First-principles data

crystal, space group, case, theory, result, experiment
Na2ZnSiSe4, I-4, at 2 GPa, DFT (r2SCAN), hole mass (harmonic mean over directions) 0.543 m_e; elastic constant C11 80.16 GPa; elastic constant C12 33.63 GPa; elastic constant C13 34.78 GPa; elastic constant C33 32.76 GPa, -
Rh2CoNiAl4, "P4mm, tetragonal", -, PBEsol+DMFT, computed band gap 0.00 eV, -
C, "I4/mmm, tetragonal", -, optB88-vdW, density of states within about 0.2 eV of the Fermi level 0.404 states/eV per atom; mean Fermi velocity 7.802 10⁵ m/s, -
NaCl-type BaS, -, "(111) biaxial strain, ε = +1.6%", GW (G0W0@HSE06), computed band gap 3.86 eV, "unstrained BaS (NaCl structure, Fm-3m): band gap 3.81 eV (2 K, indirect, X-Gamma)"